Simulation summary

With DFT-r2SCAN, we obtain for Hf2PdAu3 (P4mm, No. 99) a resistivity ρ at 300 K of 20.1 μΩ cm. Calculations on Ni2GaZn (P63/mmc, No. 194) with DFT-r2SCAN yield a resistivity ρ at 300 K of 10.8 μΩ cm. Calculations on BaSrGa2Sn2 (P4mm, No. 99) with DFT-r2SCAN yield a resistivity ρ at 300 K of 60.2 μΩ cm. With DFT-PBEsol, we obtain for Pt7Ag (Fm-3m) a resistivity ρ at 300 K of 9.2 μΩ cm. With DFT-PBEsol, we obtain for SrPdSi3 (I4mm, No. 107) a resistivity ρ at 300 K of 18.8 μΩ cm. Calculations on CaMgAu2Ga (I-4m2, No. 119) with DFT-PBEsol yield a resistivity ρ at 300 K of 15.3 μΩ cm. Calculations on PtAg2In (I-4m2, No. 119) with DFT-PBEsol (remark: doubtful: it relaxed to a cell whose proportions differ from the given one's by over 8%) yield a resistivity ρ at 300 K of 6.3 μΩ cm. With DFT-PBEsol, we obtain for TaMoCuPt (Pmmm, No. 47) (in the TaMoIrPt lattice) a resistivity ρ at 300 K of 21.4 μΩ cm. With DFT-r2SCAN, we obtain for W2IrCu (Cmmm, No. 65) a resistivity ρ at 300 K of 16.5 μΩ cm. With DFT-PBEsol, we obtain for NbS (P-6m2, No. 187) (remark: doubtful) a resistivity ρ at 300 K of 15.9 μΩ cm. Calculations on ZnLaPtAu (R3m, No. 160) with DFT-r2SCAN yield a resistivity ρ at 300 K of 18.2 μΩ cm. With DFT-PBEsol, we obtain for TaRu3Al2 (Cmmm, No. 65) a resistivity ρ at 300 K of 9.0 μΩ cm. With DFT-r2SCAN, we obtain for RuNiAgAl2 (I4mm, No. 107) (+2.25% isotropic strain within the (001) plane) a resistivity ρ at 300 K of 12.0 μΩ cm. With DFT-r2SCAN, we obtain for HfV5W2 (I4/mmm) a resistivity ρ at 300 K of 25.4 μΩ cm. With DFT-r2SCAN, we obtain for LaRhAsO (P4/nmm, No. 129) a resistivity ρ at 300 K of 83.2 μΩ cm. Calculations on Sc2RhZn (P4/mmm, No. 123) with DFT-PBEsol yield a resistivity ρ at 300 K of 16.0 μΩ cm. With DFT-PBEsol, we obtain for Sc2MgSi2 (P4/mbm, No. 127) (in the Sc2AlSi2 lattice) a resistivity ρ at 300 K of 26.8 μΩ cm. Calculations on AuAgSn (P4/nmm, No. 129) with DFT-r2SCAN yield a resistivity ρ at 300 K of 11.4 μΩ cm. Calculations on Nb4C2PS (P-6m2) with DFT-PBEsol yield a resistivity ρ at 300 K of 31.8 μΩ cm. Calculations on TaTi5C4Si2 (P3m1, No. 156) with DFT-r2SCAN yield a resistivity ρ at 300 K of 30.0 μΩ cm. With DFT-PBEsol, we obtain for HfW2N2 (Immm, No. 71) a resistivity ρ at 300 K of 32.2 μΩ cm. Calculations on TaNbPd2 (P4/mmm, No. 123) with DFT-r2SCAN yield a resistivity ρ at 300 K of 15.8 μΩ cm. With DFT-PBEsol, we obtain for Lu3GaN (Pm-3m, No. 221) a resistivity ρ at 300 K of 23.0 μΩ cm. Calculations on LaYSbTe (R3m, No. 160) with DFT-PBEsol yield a resistivity ρ at 300 K of 20.5 μΩ cm.